Calculated properties

compound	case	theory	remark	result
monoclinic (P21/c) ZrO2 with Ba on 6.25% of the cation sites and compensating vacancies on 3.12% of the O sites	clamped to the polar phase's (111) plane at -2% biaxial strain, in its own lowest orientation, one quasi-random Zr30Ba2O62 cell	LDA	not checked against measurements	theoretical electronic band gap (counting any defect levels) 3.62 eV
polar orthorhombic (Pca21) ZrO2 with Zn on 3.12% of the cation sites and compensating vacancies on 1.56% of the O sites	(111) film at 0% biaxial strain, one quasi-random Zr31ZnO63 cell, uniform polarization reversal with the polar and spacer layers swapping roles	HSE06 on r2SCAN+rVV10 geometries	-	theoretical electronic band gap (at the transition state) 5.31 eV
ZrO$_{2}$:(Ba,W) in the polar Pca2₁ phase, on 6.25% and 6.25% of cation sites respectively	cell and ions relaxed to zero stress, single Zr$_{28}$Ba$_{2}$W$_{2}$O$_{64}$ SQS cell	HSE06 on r2SCAN+rVV10 geometries	not checked against measurements	theoretical electronic band gap (counting any defect levels) 3.99 eV
Ba-doped Sr$_{4}$Ti$_{3}$O$_{10}$ (Ruddlesden-Popper phase, 1 Sr replaced per 2 formula units)	stress-free, space group Amm2	DD-PBE0 on r2SCAN+rVV10 geometries	not checked against measurements	theoretical electronic band gap 3.40 eV
wurtzite GaN co-doped with Be (8.33% of cation sites) and Hf (8.33% of cation sites)	cell and ions relaxed to zero stress, single Ga$_{40}$Be$_{4}$Hf$_{4}$N$_{48}$ SQS cell	r2SCAN	the same calculation in HSE06 missed its lab check	theoretical electronic band gap (counting any defect levels) 2.40 eV
nonpolar orthorhombic Pbcn polymorph of Hf$_{0.75}$Zr$_{0.25}$O$_{2}$ at an Ba cation fraction of 3.12% and a compensating O-vacancy site fraction of 1.56%	cell and ions relaxed to zero stress, single Hf$_{23}$Zr$_{8}$BaO$_{63}$ SQS cell	HSE06 on r2SCAN+rVV10 geometries	not checked against measurements	theoretical electronic band gap (counting any defect levels) 5.55 eV
monoclinic (P21/c) Hf0.75Zr0.25O2 with Mg on 6.25% of the cation sites and compensating vacancies on 3.12% of the O sites	stress-free, one quasi-random Hf23Zr7Mg2O62 cell	HSE06	not checked against measurements	theoretical electronic band gap (counting any defect levels) 5.29 eV
B1-phase ZnO with Ga occupying 12.5% of the cation sites and 6.25% of the cation sites vacant for charge compensation	cell and ions relaxed to zero stress, single Zn$_{39}$Ga$_{6}$O$_{48}$ SQS cell	LDA	the same calculation in HSE06 missed its lab check	theoretical electronic band gap (counting any defect levels) 1.20 eV
defective BaTiO$_{3}$ in the perovskite structure with 1 O vacancy and 2 Ti-site Er per 8 f.u.	stress-free P1 structure, lowest-energy arrangement identified	DD-PBE0 on r2SCAN+rVV10 geometries	not checked against measurements; 4f levels left out	theoretical electronic band gap 4.44 eV
polar orthorhombic ZrO$_{2}$ (space group Pca2₁)	in-plane cell vectors of the polar phase's (101) plane scaled by +3% biaxial strain, own orientation of lowest energy	HSE06 on r2SCAN+rVV10 geometries	not checked against measurements	theoretical electronic band gap 5.42 eV
Sr-substituted rocksalt CaO (4 Sr_Ca per 16-f.u. cell)	one quasi-random cell, stress-free, space group Fmm2	DD-PBE0 on r2SCAN+rVV10 geometries	not checked against measurements	theoretical electronic band gap 5.92 eV
a bilayer of GaSe-type GaInS2 (S-Ga-In-S from the bottom) on GaSe in AbbA BccB stacking	sites lettered from the bottom, anions in capitals, strained to a common lattice	rev-vdW-DF2	not checked against measurements	theoretical electronic band gap 1.23 eV
perovskite polymorph of PbTiO$_{3}$	(110) layer biaxially strained by 0%, P1 space group	DD-PBE0 on r2SCAN+rVV10 geometries	not checked against measurements	theoretical electronic band gap 2.79 eV
a bilayer of α-In2Se3-type In2Te3 (fourfold side down) on α-In2Se3-type In2Te3 (fourfold side up) in AcBbA BcCaB stacking	sites lettered from the bottom, anions in capitals	HSE06 on r2SCAN+rVV10 geometries	not checked against measurements; a layer's own planes slip at some shifts, so it may keep its form only by symmetry	theoretical electronic band gap 1.05 eV
polar Pca2₁ HfO$_{2}$ containing Gd on 6.25% of cation sites together with compensating O-site vacancies on 1.56% of O sites	(001) film biaxially strained by -1%, one Hf$_{30}$Gd$_{2}$O$_{63}$ SQS, P reversal in 32 f.u., lowest path found, path unconstrained	HSE06 on r2SCAN+rVV10 geometries	4f levels left out	theoretical electronic band gap (at the transition state) 5.19 eV
Hf-doped wurtzite AlN with Hf on 6.25% of cation sites and charge-compensating vacancies on 2.08% of cation sites	Al$_{44}$Hf$_{3}$N$_{48}$ SQS (one configuration), (0001) film strained biaxially by +1%, homogeneous +P to -P or reverse switching through the layered hexagonal structure	HSE06 on r2SCAN+rVV10 geometries	-	theoretical electronic band gap (at the transition state) 3.93 eV
TiO$_{2}$:Zn,F (rutile, 1 Zn_Ti + 2 F_O in 16 f.u.)	space group C2/m, lowest-energy configuration sampled, fully relaxed at zero pressure	DD-PBE0 on r2SCAN+rVV10 geometries	not checked against measurements	theoretical electronic band gap 3.24 eV
bilayer of H-MoSeTe (Te-Mo-Se from the bottom) on H-MoSeTe (Se-Mo-Te from the bottom) in AbA BcB stacking	registry given bottom first, anions in caps	HSE06 on r2SCAN+rVV10 geometries	not checked against measurements	theoretical electronic band gap 1.65 eV
Ca/Hf co-substituted GaN in the layered hexagonal phase, kept flat, with cation-site fractions of 16.7% and 16.7%, respectively	+2% biaxial strain relative to the wurtzite phase's (0001) plane, one Ga$_{32}$Ca$_{8}$Hf$_{8}$N$_{48}$ SQS cell	HSE06 on r2SCAN+rVV10 geometries	this method missed its lab check	theoretical electronic band gap (counting any defect levels) 2.47 eV
rutile TiO$_{2}$ supercell (16 formula units) with 1 Mg and 2 Sb substituting for Ti atoms	lowest-energy configuration found, relaxed to zero stress, space group Cm	DD-PBE0 on r2SCAN+rVV10 geometries	not checked against measurements; the rutile cell can't hold a distortion that may lower it; its symmetry isn't settled	theoretical electronic band gap 3.17 eV
polar orthorhombic (Pca21) Hf$_{0.5}$Zr$_{0.5}$O$_{2}$ with Ce on 12.5% of the cation sites	polar-phase (001) in-plane lattice, ε$_{∥}$ = +2%, this phase in its lowest-energy epitaxial orientation, single quasirandom Hf$_{14}$Zr$_{14}$Ce$_{4}$O$_{64}$ supercell	PBEsol	not checked against measurements	theoretical electronic band gap (counting any defect levels) 1.96 eV
Ca/Zr co-substituted AlN in the layered hexagonal phase, kept flat, with cation-site fractions of 8.33% and 8.33%, respectively	-3% biaxial strain relative to the wurtzite phase's (0001) plane, one Al$_{40}$Ca$_{4}$Zr$_{4}$N$_{48}$ SQS cell	LDA	the same calculation in HSE06 missed its lab check	theoretical electronic band gap (counting any defect levels) 1.84 eV
P21/c HfO$_{2}$ with 9.38% of the cations replaced by Ga and 9.38% by V	cell and ions relaxed to zero stress, single Hf$_{26}$Ga$_{3}$V$_{3}$O$_{64}$ SQS cell	r2SCAN+rVV10	not checked against measurements	theoretical electronic band gap (counting any defect levels) 2.23 eV
yttrium–germanium co-doped tetragonal ZrO$_{2}$ (P42/nmc), on 12.5% and 6.25% of cation sites respectively, with 3.12% of O sites vacant as compensation	cell and ions relaxed to zero stress, single Zr$_{26}$Y$_{4}$Ge$_{2}$O$_{62}$ SQS cell	HSE06 on r2SCAN+rVV10 geometries	not checked against measurements	theoretical electronic band gap (counting any defect levels) 5.58 eV